First-principles data

1. BaCuSbSe3 (space group Cc): a calculation of effective masses (r2SCAN on HSE06's structure, without spin-orbit coupling) average effective mass of holes 0.39 m0, DOS effective mass of electrons m_de 1.37 m0, minimum directional electron effective mass 0.11 m0, maximum directional electron effective mass 4.16 m0, energy of the next band above the CBM at the same k-point, relative to the CBM 0.25 eV, m*_DOS,h 0.66 m0
2. NaMnSb (space group P4/nmm): r2SCAN, averaged at 300 K average effective mass of holes 0.63 m0
3. CuHgSi3As5 (space group P1): r2SCAN, averaged at 300 K average effective mass of holes 0.28 m0
4. MoO2Br2 (space group Cc): r2SCAN+rVV10, averaged at 300 K average effective mass of holes 1.54 m0
5. Tl12V4As2O21 (space group P-31m): r2SCAN, averaged at 300 K average effective mass of holes 1.16 m0
6. Cr4Se3S3 (space group R3): r2SCAN, averaged at 300 K average effective mass of holes 0.84 m0
7. LiBa2Fe2N3 (space group C2/c): r2SCAN, averaged at 300 K average effective mass of holes 0.95 m0
8. Cu2SiSe3 (space group Cc): r2SCAN, averaged at 300 K average effective mass of holes 0.63 m0
9. Cd2GeO4 (space group I4/mmm): a calculation of effective masses (r2SCAN on HSE06's structure, without spin-orbit coupling) average effective mass of holes 3.03 m0, DOS effective mass of electrons m_de 0.20 m0, minimum directional electron effective mass 0.20 m0, maximum directional electron effective mass 0.21 m0, energy of the next band above the CBM at the same k-point, relative to the CBM 3.18 eV, m*_DOS,h 14.51 m0; vs experiment: Cd2GeO4 (amorphous): electron mass = 0.33 m_e
10. beta-BiI (space group C2/m): r2SCAN+D4, averaged at 300 K average effective mass of holes 0.83 m0
11. HfZrSe2S4 (space group Pm): r2SCAN+D4, averaged at 300 K average effective mass of holes 1.66 m0
12. SnSiO4 (space group Cmmm): a calculation of effective masses (r2SCAN on HSE06's structure, without spin-orbit coupling) average effective mass of holes 1.48 m0, DOS effective mass of electrons m_de 0.31 m0, minimum directional electron effective mass 0.28 m0, maximum directional electron effective mass 0.33 m0, energy of the next band above the CBM at the same k-point, relative to the CBM 3.74 eV, m*_DOS,h 1.43 m0
13. Zn3SiO5 (space group R3m): a calculation of effective masses (r2SCAN on HSE06's structure, without spin-orbit coupling) average effective mass of holes 12.37 m0, DOS effective mass of electrons m_de 0.42 m0, minimum directional electron effective mass 0.41 m0, maximum directional electron effective mass 0.47 m0, energy of the next band above the CBM at the same k-point, relative to the CBM 4.83 eV, m*_DOS,h 27.02 m0
14. NaZn2GaO4 (space group I-42m): r2SCAN, averaged at 300 K average effective mass of holes 1.48 m0
15. double perovskite Ba2LuSbO6: a calculation of effective masses (r2SCAN on HSE06's structure, without spin-orbit coupling) average effective mass of holes 2.76 m0, DOS effective mass of electrons m_de 0.37 m0, minimum directional electron effective mass 0.38 m0, maximum directional electron effective mass 0.38 m0, energy of the next band above the CBM at the same k-point, relative to the CBM 0.87 eV, m*_DOS,h 8.77 m0
16. LiScS2 (space group R-3m): a calculation of effective masses (r2SCAN on HSE06's structure, without spin-orbit coupling) average effective mass of holes 0.77 m0, DOS effective mass of electrons m_de 1.61 m0, minimum directional electron effective mass 0.55 m0, maximum directional electron effective mass 0.79 m0, energy of the next band above the CBM at the same k-point, relative to the CBM 2.09 eV, m*_DOS,h 2.03 m0
17. kesterite-type Ag2ZnGeS4: r2SCAN, averaged at 300 K average effective mass of holes 1.11 m0
18. BaSnO2 (space group C2/c): r2SCAN, averaged at 300 K average effective mass of holes 1.71 m0
19. Bi2S2ICl (space group Pmm2): a calculation of effective masses (r2SCAN on HSE06+D3's structure, without spin-orbit coupling) average effective mass of holes 0.69 m0, DOS effective mass of electrons m_de 0.79 m0, minimum directional electron effective mass 0.10 m0, maximum directional electron effective mass 1.51 m0, energy of the next band above the CBM at the same k-point, relative to the CBM 0.04 eV, m*_DOS,h 1.27 m0
20. Cd2SeCl2 (space group P3m1): r2SCAN+rVV10, averaged at 300 K average effective mass of holes 1.53 m0
21. BaPb4Se5 (space group I4/mmm): r2SCAN+rVV10, averaged at 300 K average effective mass of holes 0.27 m0
22. Na2Sb4O7 (space group C2/c): r2SCAN, averaged at 300 K average effective mass of holes 2.10 m0
23. Tl2MgHfS4 (space group C2/c): r2SCAN+rVV10, averaged at 300 K average effective mass of holes 0.35 m0
24. Bi2CdS4 (space group C2/m): r2SCAN+D4, averaged at 300 K average effective mass of holes 1.036 m0